Calculations on B12SiC (R3m, No. 160) with vdW-DF-C09 (remark: doubtful: the cell and its end members may not have kept one structure) yield an enthalpy of mixing ΔH_mix from the R-3m end members B6C and B6Si of -21.53 meV atom⁻¹.